DFT results

Formula	Space group	Method	Average volume of francium atoms by Bader partitioning [Å^3]	Average volume of thallium atoms by Bader partitioning [Å^3]	Average volume of arsenic atoms by Bader partitioning [Å^3]
Fr3TlAs2	Ibam	r2SCAN+rVV10	46.1	26.8	43.2